According to binary-encounter-Bethe (BEB) theory on G0W0 levels//ωB97X-D3(BJ), gaseous HfHCl3 (name: trichlorohydridohafnium) (remark: not checked against measurements) has a σ_max (total electron-impact ionization) of 14.4 Å² and an electron kinetic energy at the ionisation cross-section peak (E_peak) of 68 eV.
At the binary-encounter-Bethe (BEB) theory on Hartree-Fock orbitals with an ωB97M-V threshold level, gaseous AlMe3(SMe2) (name: (dimethyl sulfide)trimethylaluminium) (remark: this method missed its lab check) shows a σ_max (total electron-impact ionization) of 21.9 Å².
At the binary-encounter-Bethe (BEB) theory on Hartree-Fock orbitals with an ωB97M-V threshold level, gaseous HNO (name: nitroxyl) (remark: this method missed its lab check) shows a σ_max (total electron-impact ionization) of 3.37 Å².
At the binary-encounter-Bethe (BEB) theory on Hartree-Fock orbitals with an ωB97M-V threshold level, gaseous Mg(NEtMe)(OH) (name: (ethylmethylamido)(hydroxo)magnesium) (remark: this method missed its lab check) shows a σ_max (total electron-impact ionization) of 15.0 Å².
At the binary-encounter-Bethe (BEB) theory on Hartree-Fock orbitals with an ωB97M-V threshold level, gaseous AsCl2 (name: arsenic dichloride) (remark: this method missed its lab check) shows a σ_max (total electron-impact ionization) of 9.83 Å².
According to binary-encounter-Bethe (BEB) theory on Hartree-Fock orbitals with an ωB97M-V threshold, gaseous Ti(MeCp)H3 (name: trihydrido(methylcyclopentadienyl)titanium) (remark: not checked against measurements) has a σ_max (total electron-impact ionization) of 17.5 Å² and an electron kinetic energy at the ionisation cross-section peak (E_peak) of 74 eV.
At the binary-encounter-Bethe (BEB) theory on G0W0 levels//ωB97X-D3(BJ) level, gaseous Al(OEt) (name: ethoxoaluminium) (remark: this method missed its lab check) shows a σ_max (total electron-impact ionization) of 11.1 Å².
According to binary-encounter-Bethe (BEB) theory on G0W0 levels//ωB97X-D3(BJ), gaseous NbCl4(OtBu) (name: (tert-butoxo)tetrachloroniobium) (remark: not checked against measurements) has a σ_max (total electron-impact ionization) of 31.0 Å² and an electron kinetic energy at the ionisation cross-section peak (E_peak) of 72 eV.
At the binary-encounter-Bethe (BEB) theory on Hartree-Fock orbitals with an ωB97M-V threshold level, gaseous n-C3F7I (name: heptafluoro-1-iodopropane) (remark: this method missed its lab check) shows a σ_max (total electron-impact ionization) of 14.4 Å².
At the binary-encounter-Bethe (BEB) theory on G0W0 levels//ωB97X-D3(BJ) level, gaseous RhCp(PMe3) (name: (cyclopentadienyl)(trimethylphosphine)rhodium) (remark: not checked against measurements; a ground state's spin is unsure) shows a σ_max (total electron-impact ionization) of 35.2 Å² and an electron kinetic energy at the ionisation cross-section peak (E_peak) of 68 eV.
At the binary-encounter-Bethe (BEB) theory on G0W0 levels//ωB97X-D3(BJ) level, gaseous CoCl2(PH3) (name: dichloro(phosphine)cobalt) (remark: not checked against measurements) shows a σ_max (total electron-impact ionization) of 14.4 Å² and an electron kinetic energy at the ionisation cross-section peak (E_peak) of 78 eV.
According to binary-encounter-Bethe (BEB) theory on Hartree-Fock orbitals with an ωB97M-V threshold, gaseous AlMe3 (name: trimethylaluminium (TMA)) (remark: this method missed its lab check) has a σ_max (total electron-impact ionization) of 12.6 Å².
At the binary-encounter-Bethe (BEB) theory on G0W0 levels//ωB97X-D3(BJ) level, gaseous BF(OH) (name: fluoro(hydroxo)boron) (remark: this method missed its lab check) shows a σ_max (total electron-impact ionization) of 4.74 Å².
At the binary-encounter-Bethe (BEB) theory on G0W0 levels//ωB97X-D3(BJ) level, gaseous CrS2 (name: chromium disulfide) (remark: not checked against measurements; spin-contaminated) shows a σ_max (total electron-impact ionization) of 12.0 Å² and an electron kinetic energy at the ionisation cross-section peak (E_peak) of 66 eV.
At the binary-encounter-Bethe (BEB) theory on G0W0 levels//ωB97X-D3(BJ) level, gaseous Nb(NtBu)(OH) (name: (tert-butylimido)(hydroxo)niobium) (remark: not checked against measurements; a ground state's spin is unsure) shows a σ_max (total electron-impact ionization) of 22.7 Å² and an electron kinetic energy at the ionisation cross-section peak (E_peak) of 71 eV.
At the binary-encounter-Bethe (BEB) theory on G0W0 levels//ωB97X-D3(BJ) level, gaseous Si(CF3)F (name: fluoro(trifluoromethyl)silicon) (remark: this method missed its lab check) shows a σ_max (total electron-impact ionization) of 8.98 Å².